crystal, space group, case, theory, remark, result
GaBP₂, R3m, -, PBEsol+D3(BJ), -, G_Hill 78.39 GPa; Young's modulus E in the Hill approximation 191.8 GPa; elastic stiffness constant C11 211.1 GPa; elastic stiffness constant C12 53.65 GPa; elastic stiffness constant C13 56.86 GPa
Fe2Co3PtNi6, Pm, "+2% biaxial strain in the (010) plane, other dimensions held", DFT-PBEsol, -, mean nearest-neighbour (NN) spacing 2.487 Å; smallest first-neighbour distance of cobalt 2.476 Å; longest Co–neighbour distance in the first coordination sphere 2.674 Å
MoSTe, -, "sheet, -2% uniaxial strain along a shortest lattice vector", DFT-PBE, doubtful, E_vac − E_VBM 5.87 eV
MoWS4, -, sheet, DFT (r2SCAN), -, E_vac − E_VBM 5.99 eV